Computed values

We ran r²SCAN on Br interstitial migration in Ru2Al3 (space group I4/mmm) (at the highest saddle for in-plane diffusion in (001), Br coordinated by 5 Al and 1 Ru, host Ru displaced off lattice sites) and found that its nearest Br–Al separation is 2.23 angstrom, its nearest Br–Ru separation is 2.24 angstrom, its Br offset from the closest perfect-lattice Ru position (a vacancy) is 1.23 angstrom and its site-to-site distance d for the Br jump is 1.15 angstrom.